Computed values

BiNbO4 (C2/c), -1% biaxial strain in the (001) plane by LC-ωPBE -> calculated band gap 8.87 eV [experimental value: unstrained BiNbO4 (phase not stated): band gap = 2.6 eV]
BeHgMnSe3 (Imm2), on the lattice of BeHgCdSe3 by PBEsol+DMFT -> calculated band gap 1.21 eV
In₂GaAs₃ (P3m1, #156) by PBE0 -> calculated band gap 1.01 eV
ordered In₀.₇₅Ga₀.₂₅N (R-3m, #166) by DFT (r2SCAN) -> calculated band gap 0.75 eV